First-principles data

| Compound | Case | Theory | Remark | Electric quadrupole coupling constant C_Q of the O-17 nucleus [MHz] |
|---|---|---|---|---|
| amorphous InGaZnO₄ | O atom (bonded to 1 In, 1 Ga and 1 Zn; 3.07 Å from the defect) at an O vacancy (charge 0; the missing O was bonded to 1 Ga and 3 Zn; nearest metals Ga at 1.5 Å, Zn at 1.5 Å, Zn at 2.6 Å, Zn at 2.7 Å and Ga at 3.6 Å) | HSE06 on r2SCAN geometries | such values missed their lab check; a learned potential made the glass | 5.45 |